DFT results

Q: What does HSE06+BSE give for wurtzite beryllia (No. 186) (under +2.25% shear between [1-100] and [11-20])?
A: The binding energy of the lowest direct exciton is 0.658 eV, the energy of the lowest bright exciton is 8.892 eV and the refractive index at 589 nm with excitons is 1.792.
In experiments on unstrained BeO (P63mc), the refractive index is 1.718 (powder, fired at 1700 C). In experiments on unstrained BeO (wurtzite, P63mc), the exciton binding energy is 175 meV, or 0.175 eV.